Computed values

GGA-PBEsol gives a (010) slab of La3Bi7 (~13 Å thick, outermost Bi replaced by Sn) an average distance from each atom to its closest neighbor of 3.331 angstrom, a height difference Δz between the highest and lowest atoms of 9.953 angstrom and a dNN between a substituted site and the rest of the film of 3.423 angstrom.

HSE06 hybrid DFT predicts that a Hf-on-Zr substitution (HfZr) (next to 8 In and 4 Zr) in Zr4AuIn3 (P4/mmm) (1 out of 16) has a substitution energy E_sub of 0.37 eV.

r2SCAN meta-GGA gives the (11-20) surface of Ir3Co4 (R3m) (3.9 Å film) a surface energy of 2.66 J/m².

LDA (VWN) gives MnS2 (P-3m1) a density of states within about 0.2 eV of the Fermi energy of 0.483 states/eV per atom, an average electron speed at the Fermi level of 2.260 10⁵ m/s, a near-EF spin polarization of -33.62 % and a highest spin magnetic moment among all atomic sites of 2.781 Bohr magnetons. When MnS2 (Pa-3) is measured, the ordered moment is 5 μB (for Mn, 4.2 K).